Simulation summary

largely disordered LuPt on top of amorphous HfO2, interfacial oxygen 7 nm⁻²
functional: r2SCAN meta-GGA
remark: a learned potential made the glass
work function of the separated electrode: 4.067 eV

Pt3Fe on amorphous ZrO2
functional: r2SCAN meta-GGA
remark: a learned potential made the glass
work function of the separated electrode: 5.220 eV
unrelaxed work of adhesion: 1.686 J/m2

crystalline Ti3Ir on amorphous ZrO2 with 7 O/nm² between them
functional: r2SCAN meta-GGA
remark: a learned potential made the glass
work function of the separated electrode: 4.323 eV
unrelaxed work of adhesion: 4.104 J/m2

crystalline NbTaC2 on top of amorphous HfO2, interfacial oxygen 4.5 nm⁻²
functional: r2SCAN meta-GGA
remark: a learned potential made the glass
work function of the separated electrode: 5.109 eV

crystalline HfZrC2 on top of amorphous HfO2, interfacial oxygen 4.5 nm⁻²
functional: r2SCAN meta-GGA
remark: a learned potential made the glass
work function of the separated electrode: 4.651 eV

crystalline ZrC on amorphous Al2O3 with 2 O/nm² between them
functional: r2SCAN meta-GGA
remark: a learned potential made the glass
work function of the separated electrode: 4.468 eV
unrelaxed work of adhesion: 3.475 J/m2

crystalline Nb3Ru on top of amorphous HfSiO4, interfacial oxygen 4.5 nm⁻²
functional: r2SCAN meta-GGA
remark: a learned potential made the glass
work function of the separated electrode: 4.764 eV
unrelaxed work of adhesion: 1.733 J/m2

NbV on top of amorphous ZrO2
functional: r2SCAN meta-GGA
remark: a learned potential made the glass
work function of the separated electrode: 3.900 eV
unrelaxed work of adhesion: 3.772 J/m2

largely disordered Ag3La on top of amorphous ZrO2
functional: r2SCAN meta-GGA
remark: a learned potential made the glass
work function of the separated electrode: 2.800 eV
unrelaxed work of adhesion: 2.795 J/m2

crystalline Zr3HfC4 on amorphous ZrO2 with 7 O/nm² between them
functional: r2SCAN meta-GGA
remark: a learned potential made the glass
work function of the separated electrode: 4.979 eV

Ir3Pt on amorphous Al2O3
functional: r2SCAN meta-GGA
remark: a learned potential made the glass
work function of the separated electrode: 5.266 eV
unrelaxed work of adhesion: 1.274 J/m2

Al3Mo on amorphous Al2O3
functional: r2SCAN meta-GGA
remark: a learned potential made the glass
work function of the separated electrode: 4.170 eV
unrelaxed work of adhesion: 1.403 J/m2

crystalline W3AlC4 on top of amorphous HfSiO4, interfacial oxygen 4.5 nm⁻²
functional: r2SCAN meta-GGA
remark: a learned potential made the glass
work function of the separated electrode: 4.902 eV

crystalline Mo3Tl on amorphous ZrO2 with 2 O/nm² between them
functional: r2SCAN meta-GGA
remark: a learned potential made the glass
work function of the separated electrode: 4.660 eV
unrelaxed work of adhesion: 2.746 J/m2

largely disordered AlCa on top of amorphous HfO2, interfacial oxygen 7 nm⁻²
functional: r2SCAN meta-GGA
remark: a learned potential made the glass
work function of the separated electrode: 2.941 eV

W3Ta on amorphous ZrO2
functional: r2SCAN meta-GGA
remark: a learned potential made the glass
work function of the separated electrode: 4.205 eV
unrelaxed work of adhesion: 3.381 J/m2

YSi3 on amorphous HfO2
functional: r2SCAN meta-GGA
remark: a learned potential made the glass
work function of the separated electrode: 3.215 eV
unrelaxed work of adhesion: 2.071 J/m2

crystalline W3Ta on top of amorphous HfO2, interfacial oxygen 2 nm⁻²
functional: r2SCAN meta-GGA
remark: a learned potential made the glass
work function of the separated electrode: 4.709 eV
unrelaxed work of adhesion: 3.973 J/m2

crystalline TaTi on top of amorphous HfO2
functional: r2SCAN meta-GGA
remark: a learned potential made the glass
work function of the separated electrode: 4.336 eV
unrelaxed work of adhesion: 3.733 J/m2

Ir3La on amorphous Al2O3
functional: r2SCAN meta-GGA
remark: a learned potential made the glass
work function of the separated electrode: 2.514 eV
unrelaxed work of adhesion: 2.009 J/m2

crystalline Hf3Mo on amorphous ZrO2 with 7 O/nm² between them
functional: r2SCAN meta-GGA
remark: a learned potential made the glass
work function of the separated electrode: 3.804 eV
unrelaxed work of adhesion: 3.420 J/m2

crystalline Ta on top of amorphous Al2O3, interfacial oxygen 7 nm⁻²
functional: r2SCAN meta-GGA
remark: a learned potential made the glass
work function of the separated electrode: 4.723 eV
unrelaxed work of adhesion: 1.785 J/m2

Ru3V on top of amorphous ZrO2
functional: r2SCAN meta-GGA
remark: a learned potential made the glass
work function of the separated electrode: 4.181 eV
unrelaxed work of adhesion: 2.476 J/m2

crystalline PtW on top of amorphous Al2O3, interfacial oxygen 4.5 nm⁻²
functional: r2SCAN meta-GGA
remark: a learned potential made the glass
work function of the separated electrode: 5.760 eV
unrelaxed work of adhesion: 1.982 J/m2